Simulation summary

Task: estimate the HSEsol result for RhNi (100) (I41/amd, no. 141) (3.6 Å film) (remark: doubtful).
Answer: electron work function 4.64 eV

Task: estimate the r2SCAN+SOC result for an As-on-N substitution (site 1 of 3) in In2Al2N3P (Pm, no. 6) (1 in 12) (remark: doubtful: it includes the strain energy of another functional's geometry).
Answer: substitution energy 0.08 eV

Q: What does PBEsol give for Ir2Co3Ag (11-20) (P3m1, no. 156) (8.0 Å film)?
A: The DOS within ~0.2 eV of EF is 1.199 states/eV per atom, the DOS spin polarization near EF is -25.63 % and the largest atomic spin magnetic moment is 1.940 μ_B.

Task: estimate the HSE06 result for Hf8Sn (110) (I4/mmm, no. 139) (13.4 Å film) (remark: doubtful: it includes the strain energy of another functional's geometry).
Answer: γ_surf 2.12 J/m²

Q: What does r²SCAN give for a neutral Pd-on-Sc antisite (site 2 of 2) in Sc3Pd12Sb (P4/mmm) (32-atom cell)?
A: The mean outward displacement of first-shell atoms from the defect site is -0.014 Å and the maximum displacement of a host atom from its unrelaxed position is 0.191 Å.

Task: estimate the TASK result for MgPb4S2Se3 (R3m, no. 160).
Answer: me* 0.29 m₀

Q: What does HSEsol give for V3Cr3Ge2 (R32, no. 155)?
A: The calculated bandgap energy is 0.00 eV.

Q: What does r2SCAN+SOC give for MgPd2Sb (Fm-3m)?
A: The formation energy is -0.59 eV per atom.